DFT results

Compound; System; Functional; Remark; Decimal logarithm of the defect diffusivity in cm²/s for surface migration along [-110] at 300 °C
Si vacancy on the Si/W-terminated (110) surface of C11b WSi2; ideal, unreconstructed surface; RPBE + transition-state theory with r2SCAN vibrations; "the same calculation in r2SCAN missed its lab check on pure metals' adatoms; this ideal face wouldn't be stable in equilibrium"; -7.5